DFT results

Q: What does fully quasi-harmonic phonons in HSE06 (with r2SCAN's k-mesh correction) give for rhombohedral ZnAlSbTe (R3m)?
A: The directionally averaged coefficient of linear thermal expansion at 300 K from HSE06 within the full quasiharmonic approximation is 7.1 ppm/°C.

Task: estimate the r2SCAN+rVV10 result for Pd3Ge (I4/mcm).
Answer: net spin moment 0.00 μB per atom

Q: What does r2SCAN+rVV10 give for SrLa2Te3 (P-3m1)?
A: The net spin moment is 0.00 μB per atom.

Q: What does DFT-r2SCAN give for tetragonal YCo9Si2 (I41/amd)?
A: The net spin moment is 1.07 μB per atom.

Task: estimate the Boltzmann equation in r2SCAN result for orthorhombic Mg2GaPN4 (Pmn21).
Answer: coherence fraction κC/(κP + κC) at 300 K from r2SCAN BTE calculations 0.49 %, κph anisotropy ratio (max/min, 300 K, r2SCAN-BTE) 1.52, lowest directional κL at 300 K (r2SCAN, phonon BTE) 33.07 W/(m·K), mean phonon Γ/ω at 300 K (r2SCAN BTE) 0.56 % and lattice thermal conductivity (κxx + κyy + κzz)/3 at 300 K in r2SCAN 43.4 W/(m·K)

Q: What does DFT-HSE06 give for tetragonal AgZn2AlSe4 (I-4)?
A: The theoretical minimum direct energy gap is 2.14 eV.

Q: What does DFT-r2SCAN give for monoclinic KLiZnO2 (C2/m)?
A: The average volume per atom is 12.7 A^3/atom.

Task: estimate the DFT-r2SCAN result for orthorhombic BaMg5Au2 (Immm).
Answer: average volume per atom 24.8 A^3/atom

Q: What does r2SCAN+U give for rhombohedral SrBiFeTiO6 (R3)?
A: The net spin moment is 0.00 μB per atom.

Q: What does DFT-r2SCAN give for monoclinic MnFe6Ga3 (P21/m)?
A: The ΔHf is -0.05 eV atom⁻¹.

Q: What does r2SCAN+rVV10 give for α-germanium monotelluride?
A: The net spin moment is 0.00 μB per atom.

Q: What does r2SCAN, for the best-conducting or the mean polarisation give for hexagonal Zr3Be2B4 (P-62m) (remark: above a zero of ε1 at 1.20 eV that is too damped to count)?
A: The energy of the lowest-lying plasmon mode for the most conducting or the mean polarization is 19.63 eV.